crystal	symmetry	theory	calculated band gap [eV]
Na<sub>2</sub>MgSnS<sub>4</sub>	P2/m, No. 10	r2SCAN meta-GGA	1.10
LaSbSiO6	P312	an optimally tuned hybrid with spin-orbit coupling	6.89